DFT results

## CaNiPH (P6$_3$mc)
MS0 results
V/N: 15.1 Å3/atom